Simulation summary

Formula  Space group  Case  Theory  Result
tetragonal PtPdFe<sub>3</sub>  #107  -  HSE06  calculated bandgap 0.00 eV
orthorhombic SrIrRhB<sub>2</sub>  #22  periodic 1/1 multilayer  SevenNet-l3i5 (machine-learned potential)  heat of formation -0.61 eV atom⁻¹
rhombohedral Ta<sub>2</sub>Rh<sub>2</sub>Cu<sub>2</sub>Ni<sub>3</sub>Pt<sub>3</sub>  #160  periodic 1/1 multilayer  HSE06  calculated bandgap 0.00 eV
orthorhombic ordered Ga<sub>0.5</sub>Al<sub>0.5</sub>P<sub>0.25</sub>As<sub>0.75</sub>  #25  -  r2SCAN  calculated bandgap 1.55 eV